First-principles data

r²SCAN gives a random alloy of Al0.633Rh0.367P in F-43m a formation energy of -0.49 eV per atom. r²SCAN predicts that the (100) surface of In2AlN3 in Cmc21 (ending in In over N) has a filled surface states above valence top of 0.14 eV and a tensile surface stress averaged over directions of 0.6 N/m. r²SCAN+U gives a random alloy of MnCaSiO4 in Pnma a mixing energy of 12.8 meV/atom, an interaction parameter of 0.179 eV per shared site, a density of 3.51 g/cm³ and a volume above Vegard's law of 0.0 %. r²SCAN+rVV10 gives C10H8Er2N4O14S in C2/c (remark: 4f levels left out) an exfoliation energy of 46.5 meV/Å², an exfoliation energy of 50 meV/atom, a layer ionisation energy of 6.15 eV and a layer electron affinity of 2.28 eV.